r²SCAN predicts that VTiO4 (C2221) has a volume of 11 Å³ per atom.
HSE06 gives neutral antisite Sn on the Au sublattice (site 3 of 3) in Sn3Au6Pd7 (P4/mmm) (32-atom cell, μ_i = μ_i(pure element)) (remark: doubtful: it includes the strain energy of another functional's geometry) a defect formation energy of 0.0 eV.
GGA-PBEsol predicts that Cd2Hg8Se3S5Te2 (C2) has an energy of formation of -0.2 eV per atom.
HSE06 predicts that a (100) slab of AlZn2Mg2 (P4/mbm) (13.2 Å thick film) has a density of states within about 0.2 eV of the Fermi level of 0.363 states/eV per atom.
r²SCAN predicts that the neutral C vacancy (next to 4 Nb and 2 Ta) in TaNb4TiC6 (P1) (simulation box of 36 atoms) has a mean outward shift of the defect site's first shell of neighbours of 0.097 Å and a largest shift of a host atom of 0.118 Å.
r²SCAN predicts that a (11-20) thin film of TlVF2 (film thickness ~10 Å, plane indexed on the ordered lattice, Al replacing the outermost Tl atoms) has a largest spin moment on one atom of 2.426 μB.
GGA-PBEsol gives a (110) slab of AgPd3Hf2 (P4mm) (7.3 Å thick film) a density of states within about 0.2 eV of the Fermi level of 0.558 states/eV per atom.
EV93 gives Mo4W5Nb (P4/mmm) (remark: doubtful) a density of states within about 0.2 eV of the Fermi level of 0.555 states/eV per atom.